Calculated properties

| formula | space group | case | functional | remark | result |
|---|---|---|---|---|---|
| amorphous SiO2 with 4.1 OH per nm² | - | Si atom (in SiH3; bonded to 3 H, and to O of the surface) of the adsorbed product of the step O-H* + Si2H6 → O-SiH3* + SiH4, coverage 0.69 per nm² | PBEsol ΔSCF on r2SCAN+rVV10 geometries | its lab check passed, but had no case like this; one small patch, and a learned potential made the glass; the surface is metastable, as it has a lower form; the product may have lower forms | core-level Si 2p3/2 binding energy (from the vacuum level of the adsorbate-free surface, calibrated to one measured line) 107.26 eV; core-level Si 2p3/2 binding-energy shift (relative to the substrate's own line) -1.33 eV |
| an interstitial O2 molecule in amorphous InGaZnO4 (cooled at 270 K/ps) | - | at a site beside a void where it rests at charge 0 as a triplet O2 molecule, with O bonded to no metal, and O bonded to no metal, Fermi level at the conduction band minimum, against O2 gas | DFT-HSE06 | a learned potential made the glass; not checked against measurements, and a related check on crystals missed; without dispersion; one site in one model | formation energy (charge 0) 0.87 eV |
| RuAl | Pm-3m | P trapped at a vacancy of Al, P next to 8 Ru and 6 Al, including the vacancy's formation, P taken from P2 gas, removed Al referred to the pure element | DFT-r2SCAN | not checked against measurements | solution energy (without zero-point energy) -1.11 eV; solution energy (with zero-point energy) -1.09 eV |
| 2H-Se2W | - | substitutional titanium on the tungsten site | r2SCAN+rVV10 with HSE06 band edges | less sure for a partly filled d or f shell; this method missed its lab check | transition level above valence band (-1/-2) 0.81 eV; transition level below conduction band (-1/-2) 0.69 eV |
| gaseous MoSCl2 | - | name: dichlorosulfidomolybdenum | ωB97M-V//ωB97X-D3(BJ) | the singlet is spin-contaminated, so the true gap is probably about twice this | electronic energy of the singlet relative to the triplet 0.27 eV |
| pristine Cu(111) | - | reaction MoCl5 → MoCl4* + Cl* at a full inhibitor layer of pyridine (bound by pyridine → C5H4N* + ½ H2; 4.7 per nm²), surface cell area 1.48 nm² | r2SCAN+rVV10 | not checked against measurements; a product has no bond to the surface, and might desorb; the inhibitors move aside, over an unknown barrier | reaction energy (from the separated reactants to the adsorbed products) -1.93 eV |
| amorphous Ga-Zn mixed oxide with a molar Ga-to-Zn ratio of 1:2 | - | Ga atom (neighbours O at 1.83, 1.83, 1.84 and 1.88 Å; nearest metal Zn at 3.06 Å; 2.4 Å from the defect) at interstitial H (charge +1; as a hydroxyl; nearest metals Ga at 2.4 Å, Zn at 2.5 Å, Zn at 2.5 Å, Zn at 2.6 Å and Zn at 2.8 Å) | r2SCAN ΔSCF | not checked against measurements; a learned potential made the glass; includes a lasting rearrangement of the glass; without the cell's charged background, about 0.2 eV higher per unit of positive charge | core-level Ga 2p binding-energy shift (relative to its element's mean in the defect-free film) 0.42 eV |
| dissociation of adsorbed Al(CH3CH(CH2)CH3)2Br into adsorbed Al(CH3CH(CH2)CH3)Br and CH3CH(CH2)CH3 on Al/Sc-terminated Al3Sc(111) | - | - | optB88-vdW//rev-vdW-DF2 | the same calculation in rev-vdW-DF2 missed its lab check | activation barrier from the adsorbed reactant 0.64 eV; energy of the transition state relative to the gas-phase reactant -1.40 eV |
| a (110) superlattice of rutile TiO2 and HfO2 | - | 2 and 2 cation planes in turn, stress-free, space group P-1 | DFT (LDA) | not checked against measurements | computed band gap 2.29 eV |
| NH-covered TiN(111) with one group on every site that the next nitrogen layer would occupy | - | MoCl5 adsorbed, surface cell area 0.93 nm² | r2SCAN+rVV10 | crowded by its periodic images; the adsorbed molecule is an ion | shortest distance from the molecule's Cl to the surface's H 2.43 Å; elongation of the molecule's most stretched Mo-Cl bond on adsorption 8 %; net Bader charge of the adsorbed molecule -0.87 e |
| B4C | Cm, No. 8 | substitutional germanium on the carbon site, at the 2a Wyckoff position, CN = 6 (B), d_avg = 1.74 Å, Δμi = 0 for all exchanged species, referenced to the pure elements | rev-vdW-DF2 with HSE06 band edges | not checked against measurements | formation energy with Fermi level in mid gap 2.64 eV; most stable charge with Fermi level in mid gap 0.00 e |
| surface decomposition of SiClN(CH3)2* to SiN(CH3)2* + Cl* on the Si termination of NbSi2(10-12) | - | - | RPBE//rev-vdW-DF2 | not checked against measurements | reaction energy (each species adsorbed separately) -0.60 eV |